DFT results

r2SCAN gives Sb substituting for Sc in ScTaN2 (P63/mmc) (1 in 8) a density of states within about 0.4 eV of the Fermi level of 0.043 states/eV per atom.
OFR2 gives Cl substituting for O in Sr2MgRhO6 (R-3) (1 in 18) (remark: not the ground state) a density of states within about 0.4 eV of the Fermi level of 0.350 states/eV per atom, a spin polarisation near the Fermi level of -42.37 %, a net spin moment of the cell of 7.992 μB and a largest spin moment on one atom of 1.274 μB.
r2SCAN predicts that a neutral Cu vacancy (8-fold site) in MnCu3Al4 (P4/mmm) (32-atom cell) has a density of states within about 0.4 eV of the Fermi level of 0.261 states/eV per atom, a spin polarisation near the Fermi level of -14.65 %, a net spin moment of the cell of 11.83 μB and a largest spin moment on one atom of 3.150 μB.
r2SCAN predicts that InRh8Ca3 (No. 8) has a density of states within about 0.4 eV of the Fermi level of 0.948 states/eV per atom.
r2SCAN+rVV10 predicts that a neutral V_Te center in Pd5CrTe (No. 123) (28-atom cell) (remark: not the ground state) has a density of states within about 0.4 eV of the Fermi level of 0.806 states/eV per atom, a spin polarisation near the Fermi level of 47.81 %, a net spin moment of the cell of 13.79 μB and a largest spin moment on one atom of 3.520 μB.
WC predicts that WSi2C3 (No. 156) has a density of states within about 0.4 eV of the Fermi level of 0.301 states/eV per atom.
HSE12 gives Co4LaCa (No. 216) (remark: doubtful: the run may have ended in a false, metastable or unconverged electronic or spin state) a density of states within about 0.4 eV of the Fermi level of 0.498 states/eV per atom, a spin polarisation near the Fermi level of -58.10 % and a largest spin moment on one atom of 1.641 μB.
r2SCAN predicts that a neutral V_S center (next to 3 In and 1 Sn) in In4SnMnS8 (No. 160) (28-atom cell) (remark: not the ground state) has a density of states within about 0.4 eV of the Fermi level of 0.136 states/eV per atom, a spin polarisation near the Fermi level of 6.58 %, a net spin moment of the cell of 9.076 μB and a largest spin moment on one atom of 4.316 μB.
HSE06 gives Ir substituting for Rh in EuRhAl4Si2 (P4/mmm) (1 in 4) a density of states within about 0.4 eV of the Fermi level of 0.199 states/eV per atom, a spin polarisation near the Fermi level of 5.75 %, a net spin moment of the cell of 27.71 μB and a largest spin moment on one atom of 6.919 μB.
r2SCAN predicts that a Cd_Sn center (site 1 of 8) in Sn2CuAu (No. 156) (1 in 24) has a density of states within about 0.4 eV of the Fermi level of 0.329 states/eV per atom.
r2SCAN predicts that a Cu_Ag center (site 1 of 2) in Ag3Au12Mn (No. 123) (1 in 6) has a density of states within about 0.4 eV of the Fermi level of 0.299 states/eV per atom, a spin polarisation near the Fermi level of -7.06 %, a net spin moment of the cell of 9.223 μB and a largest spin moment on one atom of 4.464 μB.
r2SCAN+D3(BJ)-ATM gives a B_N center in In2Sr4N (No. 141) (1 in 4) (remark: doubtful: a missing or small moment may come from starting with too little spin, or none) a density of states within about 0.4 eV of the Fermi level of 0.624 states/eV per atom.